DFT results

r2SCAN+rVV10 predicts that hexafluorobutadiene adsorbed on amorphous SiO2 with 4.1 Si-CH3 per nm² (coverage 0.69 per nm², intact) (remark: one small patch, and a learned potential made the glass; at best metastable, as a reacted form is lower in r2SCAN+rVV10) has a d_min(F_ads···O_surf), nonbonded of 2.72 Å and a largest change in d(C–F) from the free to the adsorbed molecule of 0.012 Å.